DFT results

- conversion of gaseous Nb((CH3)3CN)(N(CH3)2)3 and Si2H6 into gaseous Nb(SiH3NC(CH3)3)(N(CH3)2)3(SiH3) via addition: ωB97X-D3(BJ) Hirshfeld charge q_Nb in reactant 1 0.78 e, reacting Si–Si bond distance in reactant 2 2.33 Å, Si–Si Mayer BO (reacting bond of reactant 2) 0.95, Hirshfeld charge q(Si) at the reaction centre of the second reactant 0.2 e
- amorphous GaZnO_x (Ga/Zn = 1/2), O atom (bonded to 1 Ga and 2 Zn; 3.05 Å from the defect) at interstitial H (charge +1; as a hydroxyl; nearest metals Zn at 2.4 Å, Ga at 2.4 Å, Zn at 2.5 Å, Zn at 2.7 Å and Ga at 2.9 Å): r²SCAN (remark: not checked against measurements; a learned potential made the glass; without the cell's charged background, about 0.2 eV higher per unit of positive charge; with the core hole its sign may differ) initial-state oxygen 1s core-electron binding energy minus its mean value in the film without defects -0.15 eV, initial-state O 1s core-level shift (CLS) from the same atom's binding energy in the pristine structure 0.47 eV
- polar orthorhombic (Pca21) ZrO2 with Ga on 6.25% of the cation sites and compensating vacancies on 1.56% of the O sites, (001) film at -1% biaxial strain, one quasi-random Zr30Ga2O63 cell, lowest unconstrained path found for polarization reversal in 32 formula units: r2SCAN+rVV10 V_TS per cation 33.33 Å³, theoretical band gap (at the transition state) 3.97 eV
- α-cristobalite SiO2(101) with 4.9 single silanols per nm², etch step (*O)SnF3 + HF(g) + H2O(g) → *OH + H2O(g) + SnF4(g) (HF breaking the last Sn-O back bond, with H2O as the proton's relay; once the site has reacted with 2 HF; Sn in place of the reacting Si atom; the site also has a dative bond to *OH), 1.63 nm² cell: HSE06-D3(BJ)//r2SCAN+rVV10 with a ωB97M-V cluster correction (remark: r2SCAN+rVV10 missed its lab check on barriers; a barrierless path may exist; a higher saddle may lie on the way; the saddle covers only a later part of the step) barrier height relative to the separated reactants -0.37 eV